binary-encounter-Bethe (BEB) theory on G0W0 levels//ωB97X-D3(BJ) run on gaseous AsHMe, name: hydrido(methyl)arsenic (remark: not checked against measurements) finished: electron energy at the peak of the ionization cross section = 60 eV
binary-encounter-Bethe (BEB) theory on G0W0 levels//ωB97X-D3(BJ) run on gaseous SiMe(OSiH3), name: methyl(siloxo)silicon (remark: not checked against measurements) finished: electron energy at the peak of the ionization cross section = 68 eV